First-principles data

With GGA-PBEsol, we obtain for a neutral Zr vacancy in Sc2PbZrO6 (Pmn21) (40-atom cell, from the pure elements) a formation energy of 10.67 eV.
With HSE, we obtain for the (110) Al6CoGa2 surface (Immm) (13.5 Å slab) a work function of 4.23 eV.
Calculations on a Bi-on-Ir substitution in honeycomb IrLi2O3 (substitution level 1/6) with HSE (remark: doubtful: it includes the strain energy of another functional's geometry) yield a substitution energy of 0.06 eV.
Calculations on the (110) surface of TaMnCo2 (Fm-3m) (8.3 Å film) with vdW-DF-C09 yield a density of states within about 0.2 eV of the Fermi level of 0.849 states/eV per atom, a spin polarisation near the Fermi level of -3.77 % and a largest spin moment on one atom of 3.528 μB.